compound	case	functional	remark	result
O vacancy near the interface of amorphous Al₂O₃ on one-layer WSe₂	4.1 Å into the amorphous Al2O3 from interface 1, at a site bonded to 4 Al	HSE06+D3(BJ)	one site in one model	net spin moment (charge state +1) 1 μB; shortest distance across the vacancy, Al-Al (charge state +1) 2.77 Å; largest Hirshfeld spin of one atom, on Al (charge state +1) 0.29 μB
1H-MoS₂ monolayer (free-standing) with one upper-face S replaced by O, plus one Br atom	at the transition state for passing through	HSE06-D3(BJ) on r2SCAN+rVV10 geometries	bonds of the sheet break open; new bonds form within the sheet	net spin moment 1 μB; size of the largest atomic moment that opposes the main one (in its PAW sphere) 0.67 μB; size of the largest atomic moment (in its PAW sphere) 0.70 μB; calculated gap between the filled and empty levels at Γ (in a periodic sheet of 81 atoms) 0.72 eV
Mo on Al's site near the interface of amorphous Al2O3 on monolayer MoS2	2.3 Å into the amorphous Al2O3 from interface 1, at a site bonded to 4 O	HSE06+D3(BJ)	one site in one model; a broken-symmetry spin state; its depth differs with its charge	net spin moment (charge state -1) 0.00 μB; length of the Mo atom's shortest bond, to O (charge state -1) 1.869 Å; intrinsic atomic orbital (IAO) charge of the Mo atom (charge state -1) 1.36 e; largest Hirshfeld spin of one atom, on Mo (charge state -1) -1.07 μB
interstitial H near the interface of nitrided SiO2 on the polar faces of 4H-SiC	4.7 Å into the 4H-SiC from interface 2, the C face, (000-1), of 4H-SiC against nitrided SiO2, bonded to 1 C at charge +1, bonded to 4 Si at charge -1	HSE06 hybrid DFT	one site in one model; its depth differs with its charge	net spin moment (charge state -1) 0.00 μB; length of the H atom's shortest bond, to Si (charge state -1) 1.792 Å; intrinsic atomic orbital (IAO) charge of the H atom (charge state -1) -0.31 e
C_Se + C_Se defect pair, side by side in one Se plane, in free-standing 1L 2H-WSe₂	-	HSE06 hybrid DFT	such sites, shapes and spins missed their lab check	net spin moment (charge +1) 1 μB; net spin moment (charge 0) 0.0 μB; net spin moment (charge -1) 1 μB; net spin moment (charge -2) 0.0 μB
Si vacancy near the SiO₂/relaxed Si₀.₅Ge₀.₅(001) interface	0.8 Å into the Si0.5Ge0.5 from interface 2, at a site bonded to 1 Ge + 2 O + 1 Si	HSE06 hybrid DFT	one site in one model	net spin moment (charge state +2) 0.00 μB; shortest distance across the vacancy, O-Si (charge state +2) 1.64 Å
an O dangling bond (backed by one Si) with added H near the interface of amorphous SiO2 on monolayer MoS2	1.5 Å into the amorphous SiO2 from interface 1	HSE06+D3(BJ)	one site in one model	net spin moment (charge state 0) 0.00 μB
O interstitial near the amorphous SiO₂/amorphous InGaZnO₄ interface	1.8 Å into the amorphous InGaZnO4 from interface 1, bonded to 1 In + 1 Si + 1 Zn at charge +2, bonded to 1 In + 1 Si + 1 Zn at charge -2	HSE06 hybrid DFT	one site in one model; the defect moves or rebonds away from this site; its depth differs with its charge	net spin moment (charge state -2) 0.00 μB; length of the O atom's shortest bond, to Si (charge state -2) 1.598 Å; intrinsic atomic orbital (IAO) charge of the O atom (charge state -2) -1.01 e
near-interface hydrogen interstitial in a-HfO₂/ML-WSe₂	4.0 Å into the amorphous HfO2 from interface 1, bonded to 1 O at charge +1, bonded to 2 Hf at charge -1	HSE06+D3(BJ)	one site in one model	net spin moment (charge state +1) 0.00 μB; length of the H atom's shortest bond, to O (charge state +1) 0.991 Å; intrinsic atomic orbital (IAO) charge of the H atom (charge state +1) 0.36 e
V_O–2H complex near the Al₂O₃/Ga-terminated GaAs(001) interface	0.1 Å into the amorphous Al2O3 from interface 1, the upper cation-terminated (001) face of GaAs against Al2O3	HSE06 hybrid DFT	one site in one model; the passivant doesn't stay bonded at the defect	net spin moment (charge state +3) 1 μB; largest Hirshfeld spin of one atom, on Ga (charge state +3) 0.27 μB
vacant O site with NH introduced, near the interface of amorphous HfO₂ on amorphous SiO₂	0.3 Å into the amorphous HfO2 from interface 1	HSE06 hybrid DFT	one site in one model	net spin moment (charge state +1) 1 μB; largest Hirshfeld spin of one atom, on N (charge state +1) 0.72 μB
interfacial In dangling bond backed by two P and one O, with Cl added, in Al₂O₃ on In-terminated InP(001)	0.4 Å into the InP from interface 1, the upper cation-terminated (001) face of InP against Al2O3	HSE06 hybrid DFT	one site in one model; the passivant also bonds to other atoms	net spin moment (charge state 0) 0.00 μB; length of the Cl atom's shortest bond, to In (charge state 0) 2.557 Å; intrinsic atomic orbital (IAO) charge of the Cl atom (charge state 0) -0.28 e
near-interface V_Ga at the Al₂O₃/In₀.₅Ga₀.₅As(001) interface, As-terminated	5.4 Å into the In0.5Ga0.5As from interface 1, the upper As-terminated (001) face of In0.5Ga0.5As against Al2O3, at a site bonded to 4 As	HSE06 hybrid DFT	one site in one model; the defect moves or rebonds away from this site	net spin moment (charge state +2) 1 μB; shortest distance across the vacancy, As-As (charge state +2) 2.50 Å; largest Hirshfeld spin of one atom, on In (charge state +2) 0.23 μB
missing indium atom near the interface of In₀.₅Ga₀.₅As coherently grown on InP(001)	5.1 Å into the In0.5Ga0.5As from interface 1, at a site bonded to 4 As	HSE06 hybrid DFT	one site in one model; the defect moves or rebonds away from this site	net spin moment (charge state 0) 1 μB; shortest distance across the vacancy, As-As (charge state 0) 2.48 Å; largest Hirshfeld spin of one atom, on Ga (charge state 0) 0.20 μB
O vacancy with 2 H atoms added near the interface between orthorhombic Hf₀.₅Zr₀.₅O₂(100) and amorphous Al₂O₃	0.0 Å into the amorphous Al2O3 from interface 1	HSE06 hybrid DFT	one site in one model	net spin moment (charge state -1) 1 μB; largest Hirshfeld spin of one atom, on Zr (charge state -1) 0.56 μB
O interstitial near the amorphous Al₂O₃/amorphous SiO₂ interface	4.7 Å into the amorphous Al2O3 from interface 1, bonded to 2 Al + 1 O at charge +1, bonded to 3 Al at charge -2	HSE06 hybrid DFT	one site in one model; its depth differs with its charge	net spin moment (charge state +1) 1 μB; length of the O atom's shortest bond, to O (charge state +1) 1.477 Å; intrinsic atomic orbital (IAO) charge of the O atom (charge state +1) -0.46 e; largest Hirshfeld spin of one atom, on O (charge state +1) 0.51 μB